Calculated properties

HISS+SOC predicts that the (100) facet of MgRb2HF3 [Immm] (10.1 Å thick) has an ionization energy of 5.71 eV.
HSE06 predicts that the (100) surface of Mg2Cd3Te5 [I-4m2] (4.6 Å film) has an ionization energy of 6.09 eV.
HSE06 gives the (11-20) facet of Al3Ga2As2Sb3 [R3m] (6.3 Å thick) an ionization energy of 5.35 eV.
SCAN+rVV10 predicts that the (10-10) facet of cesium hydride [P63/mmc] (18.6 Å thick) has an ionization energy of 2.32 eV.
r²SCAN predicts that the (110) surface of K2OsBr6 [C2/m] (5.9 Å film) has an ionization energy of 5.47 eV.
LDA gives a sheet of CaOBr [C2/m] (2 layers) an ionization energy of 7.97 eV.
GGA-PBEsol predicts that the (100) facet of Tl2HSBr [P21/m] (6.0 Å thick) has an ionization energy of 4.87 eV.
HSE06 predicts that a (100) film of Zn4CdMgO6 (t_film ≈ 13 Å, surface ∥ parent {001}_tet) has an ionization energy of 6.20 eV.